Calculations on an O vacancy in amorphous Ga2O3 with DD-PBE0 (remark: a learned potential made the glass; not checked against measurements) yield a standard deviation over samples of the long-range migration barrier from the deepest site, charge +2 of 0.25 eV.
Calculations on a short-circuited capacitor of tetragonal P4mm PbTiO3(001) with Ru-terminated RuAl(001) electrodes (17-cation-layer film, TiO2 termination, CsCl-structured RuAl strained to the film lattice, abrupt monodomain model, polarization pointing from the first layer to the last) with r2SCAN+rVV10 (remark: not checked against measurements; the electrode is strained by up to 8.0%) yield a DOS at the Fermi level in cation layer 13 of 0.12 per eV per cation, a DOS at the Fermi level in cation layer 14 of 0.0032 per eV per cation, a DOS at the Fermi level in cation layer 15 of 0.36 per eV per cation, a DOS at the Fermi level in cation layer 16 of 0.021 per eV per cation and a DOS at the Fermi level in cation layer 17 of 0.20 per eV per cation.
With RPBE, we obtain for a Si dangling bond (backed by two O and one Si) near the interface of SiO2 on Si(001) (model 2) (0.9 Å into the amorphous SiO2 from interface 1, total charge 0, reaction: Si-H + HF → Si-F + H2) (remark: one path at one site in one model; the reactants have a lower arrangement; not checked against measurements) a forward barrier height of 1.26 eV and an energy of reaction (final minus initial state) of -1.38 eV.
Calculations on (0001) cleavage with Ru replacing Co atoms at the fracture plane in hexagonal cobalt (No. 194) (4.78 Ru atoms/nm² (1 per 4 primitive surface cells), charge-neutral supercell, cleaved between atomic layers 1.98 Å apart) with r2SCAN on rescaled PBEsol geometries (remark: not checked against measurements) yield a change in the work of rigid separation from the pure host value, per ruthenium atom of -0.13 eV, a critical cleavage stress σc for rigid separation, estimated at the PBEsol peak-stress opening of 33.7 GPa and a relative change in maximum cleavage stress compared with the pristine crystal, estimated at the PBEsol peak-stress separation of -2.8 %.
Calculations on an O atom (bonded to 2 Ga and 2 Zn at 1.84 to 2.44 Å) in amorphous In-Ga-Zn oxide (In:Ga:Zn = 1:1:2) (defect-free, quenched sample 5) with r2SCAN with semicore states (remark: such values missed their lab check; a learned potential made the glass) yield a NQCC C_Q for ¹⁷O of 2.99 MHz.
With HSE06, we obtain for monoclinic Pb3Pd5 (No. 15) (r2SCAN-relaxed structure, c < b < a) a resistivity-mean free path product ρλ in the constant-λ approximation (from the orientationally averaged conductivity) of 17.8 ×10⁻¹⁶ Ω m².
Calculations on the reaction H* + H* → H2(g) (recombinative desorption) at neighbouring atoms of two dimers in one row (Si-H and Si-H) on Si(001)-(2×1):H (in-plane supercell area 2.36 nm²) with r2SCAN+rVV10 yield a d(H–H) at the TS (bond formed) of 0.80 Å, a R(Si-H) in the transition-state geometry, shorter of the two bonds broken of 2.26 Å, a TS bond length of the longer of the two Si–H bonds that are cleaved of 2.27 Å and a lower bound on the TS imaginary frequency of 347 cm⁻¹.
With HSE06 on r2SCAN+rVV10 geometries, we obtain for antipolar orthorhombic (Pbca) HfO2 (clamped to the polar phase's (001) plane at +3% biaxial strain, in its own lowest orientation) (remark: not checked against measurements) an energy relative to the polar orthorhombic Pca2_1 film of -14.5 meV per formula unit.
Calculations on an In atom (with a share of the trapped electrons; neighbours O at 2.15, 2.26, 2.29, 2.38 and 2.65 Å; nearest metal In at 3.04 Å; 4.92 Å from the defect) at an O vacancy holding one H (charge -1; as H on metal; the missing O was bonded to 3 In and 1 Zn; nearest metals In at 1.7 Å, Zn at 2.1 Å, In at 2.5 Å, In at 2.6 Å and In at 3.4 Å) in In-Ga-Zn oxide (amorphous, 5:1:3 metal atomic ratio) with HSE06 ΔSCF on r2SCAN geometries (remark: not checked against measurements; a learned potential made the glass; it may ionize in a larger cell; metals trap two of the electrons, and in HSE06 such forms are almost never as stable as charge +1; without the cell's charged background, about 0.2 eV higher per unit of positive charge) yield an EB(In 3d) − ⟨EB(In 3d, defect-free film)⟩ of -0.29 eV.
With r2SCAN+rVV10, we obtain for a 4-atom Mo cluster on bare β-Si3N4(0001) (most stable structure located, not reacted with the substrate) (remark: this method missed its lab check; an atom lies within the surface; the surface is metastable, as it has a lower form) an energy gain per atom on clustering of isolated adatoms (positive if clustering is favourable) of -0.11 eV, an E_(N−1) + E1 − EN (adsorbed clusters and isolated adatom) of -0.56 eV, a ΔE per atom relative to bulk metal of 0.99 eV, an average binding energy per atom of the supported cluster, free-atom reference (positive = bound) of 5.00 eV and a reaction energy for dissociation into adsorbed fragments of 2 and 2 atoms of -0.72 eV.
Calculations on the gas-phase DI channel e⁻ + SiH2(NCO) → 2e⁻ + SiH(NCO)⁺ + H with B2GP-PLYP-D3(BJ)//ωB97X-D3(BJ) (remark: not checked against measurements) yield a thermochemical threshold Eth(0 K) of 11.22 eV.
Calculations on AsH3 adsorbed on bare MgO(100) (coverage 0.71 per nm², intact) with HSE06-D3//r2SCAN+rVV10 (remark: not checked against measurements) yield an adsorption energy (negative if bound) of -0.49 eV.
With rev-vdW-DF2, we obtain for the elementary step Pt(CH3)* → Pt(CH2)* + H* on the Si-terminated (011) surface of PtSi (axes b < a < c) (remark: this method missed its lab check; the barrier may be too low, as DFT didn't follow the whole path) a barrier height from the adsorbed reactant to the transition state of 0.82 eV.
Calculations on the gas-phase EI fragmentation Mo(CO) + e⁻ → [CO]⁺ + Mo + 2e⁻ with PBE0-D3(BJ)//ωB97X-D3(BJ) (remark: not checked against measurements) yield a thermochemical threshold Eth(0 K) of 14.55 eV.
With r²SCAN, we obtain for an O atom (bonded to 3 Ga; 3.51 Å from the defect) at interstitial H (charge +1; as a hydroxyl; nearest metals Zn at 2.3 Å, Ga at 2.5 Å, Zn at 2.6 Å, Ga at 2.7 Å and Zn at 3.4 Å) in am-InGaZnO4 (remark: such values missed their lab check; a learned potential made the glass) a NQCC C_Q for ¹⁷O of 3.99 MHz and a ηQ of 0.68.
With r²SCAN, we obtain for an N vacancy in a stack of amorphous Al2O3 sandwiched between TiN(001) electrodes, with an excess of 5.2 O per nm² (depth in electrode 4.3 Å (from interface 1), coordination 6 Ti, sheet density 8.6×10¹³ cm⁻²) (remark: one site in one model) a shortest cross-vacancy Ti-Ti distance of 3.05 Å.
Calculations on orthorhombic hafnium monosilicide (No. 62) (Si excess of 0.2 at.%) with r2SCAN + dilute-defect thermodynamics (remark: this method missed its lab check on diffusion in compounds) yield an effective diffusion activation energy along [100] at 300 °C, Si vacancy mechanism, sum of formation and migration energies of 7.57 eV, an effective activation energy for diffusion along a via the Hf antisite-vacancy pair at 300 °C (formation + migration) of 14.87 eV and an effective diffusion activation energy Ea at 300 °C, Si self-interstitial mechanism, a direction, sum of formation and migration energies of 4.25 eV.
Calculations on the reaction O-SiMe3* + Al2Me6 → O-Al2Me5* + SiMe4 (inhibitor's displacement; following O-H* + SiMe3(NMe2) → O-SiMe3* + HNMe2; the grafted Si is bonded to one O of the surface) on hydroxylated α-Al2O3(0001), with 15.3 bridging OH per nm² (1.37 nm² cell) with HSE06-D3(BJ)//r2SCAN+rVV10 (remark: not checked against measurements) yield a ΔE_ads before reaction (negative if bound) of -0.88 eV and a ΔE_rxn from the separated reactants to the separated products, at the most favourable site found of -1.14 eV.
Calculations on one H2O molecule in amorphous SiOC (9 at.% C, no H, modeled as Si42C10O64) with transition-state theory on rev-vdW-DF2 on r2SCAN+rVV10 geometries (remark: not checked against measurements; the glass is a bond-switching model; for the intact gas, which may also react with the glass; uncertain by an order of magnitude or more; a real film may be far more permeable; in some cells the gas only turns or shifts at the saddle, or the top is approximate, as no saddle converged) yield a log10 permeability in mol/(m s Pa) at 200 °C (dilute-gas limit, median of 5 cells) of -17.8, a log10 permeability in mol/(m s Pa) at 400 °C (dilute-gas limit, median of 5 cells) of -17.0 and a log10 permeability in mol/(m s Pa) at 900 °C (dilute-gas limit, median of 5 cells) of -16.0.
Calculations on HfO2 in the tetragonal P42/nmc phase with 6.25% titanium substitution on the cation sublattice (polar-phase (111) in-plane lattice, ε∥ = -1%, this phase in its lowest-energy epitaxial orientation, single quasirandom Hf30Ti2O64 supercell) with r²SCAN (remark: not checked against measurements; the tetragonal cell is distorted, and is tetragonal only on average) yield a mean high-frequency relative permittivity of 4.77.
With r²SCAN, we obtain for diffusion of the Si self-interstitial along the coincidence interface of tetragonal MoSi2(110) with Si-terminated 3C-SiC(111) (4:9 coincidence cell, rotation angle 0.1°, SiC strained by -2% and -2.3%) (remark: this method missed its lab check; an idealized interface) a migration barrier along [-111] of 0.89 eV, a migration energy in the plane, orthogonal to [-111] of 0.89 eV, a minimum migration barrier over directions, relative to the bulk value of 0.47 eV and a migration barrier in the easiest direction minus the bulk's, plus the segregation energy of -2.87 eV.
With HSE06 on r2SCAN+rVV10 geometries, we obtain for ZrO2 (polar orthorhombic Pca2₁) doped with Ca on 3.12% of the cation sublattice and charge-balanced by vacancies on 1.56% of O sites (polar-phase (001) in-plane lattice, ε∥ = +1%, this phase in its lowest-energy epitaxial orientation, single quasirandom Zr31CaO63 supercell) (remark: not checked against measurements) a theoretical bandgap energy (counting any defect levels) of 5.04 eV.
With BEEF-vdW on rev-vdW-DF2 geometries, we obtain for an ordered monolayer of the sulfonic acid C8H18O3S (R-SO3H → RSO3* + H*, R = octyl, H* on a surface anion) on bare anatase TiO2(101) (2.58 molecules per nm², 1 per cell) (remark: this kind of calculation missed its lab check; such changes were mostly too negative) a work function change upon coating (vacuum level shift, no band bending) of -0.13 eV.
With r2SCAN+rVV10, we obtain for an in-plane S divacancy in free-standing monolayer GaS a preferred charge state when the Fermi level lies at the middle of the band gap of 0.00 e.